First-principles data

formula & functional & calculated lower sheet's gap [eV] & calculated upper sheet's gap [eV] \\
\hline
BiITe on Mo0.75W0.25Te2 & HSE06 with r2SCAN's spin-orbit shift & 1.33 & 1.17 \\